| crystal | symmetry | case | theory | atomic volume [A^3/atom] |
|---|---|---|---|---|
| GeSi3 | Pmma | - | DFT-LDA | 20.3 |
| α-PbBiVO5 | - | - | CHGNet 0.3.0 (machine-learned potential) | 17.0 |
| In3AlSbAs3 | Pm | - | DFT (PBEsol) | 28.2 |
| MgScNO | P4/mmm | pressurized to 6 GPa | DFT (PBEsol) | 10.2 |